Computed values

With r2SCAN+rVV10, we obtain for Cs2CaMgF6 [Pm-3m] a density of 4.54 g/cm³, an energy above competing phases of 28 meV/atom and a cohesive energy of 4.74 eV/atom.

Calculations on V_Te^0 in InSiTe3 [P-31m] with HSE06+D3 yield a change of the net moment by a vacancy of 0.00 μB.

With r2SCAN+U, we obtain for Ni3Rh2O6 [C2/m] a density of 7.02 g/cm³.

With r2SCAN+U, we obtain for W7SbO24 [P-1] a magnetic moment of 0.00 μB/atom.

With r2SCAN meta-GGA, we obtain for TlSbO4 [P2/c] a bulk modulus of 136 GPa.

With GGA-PBEsol, we obtain for YZrN2 [R-3m] a magnetic moment of 0.00 μB/atom.

Calculations on LaZr2Si [P42/n] with r2SCAN meta-GGA yield a volume of 23.8 Å³/atom.

With r2SCAN meta-GGA, we obtain for Ag4Mg3TeO8 [R-3m] a density of 6.15 g/cm³, an energy above competing phases of 16 meV/atom and a cohesive energy of 4.10 eV/atom.